{"formula": "C12H16MgO8", "sg": "P21/c", "xc": "r2SCAN+rVV10", "energy offset between the first and second valence bands [eV]": 0.00}
{"formula": "Cs8O3Cl2", "sg": "C2/m", "xc": "r2SCAN+rVV10", "energy offset between the first and second valence bands [eV]": 0.00}
{"formula": "K4Se8Tb3Tm", "sg": "R-3m, No. 166", "xc": "r2SCAN+rVV10", "energy offset between the first and second valence bands [eV]": 0.00}
{"formula": "GeLi4O6Pt", "sg": "C2, No. 5", "xc": "r2SCAN", "energy offset between the first and second valence bands [eV]": 0.21}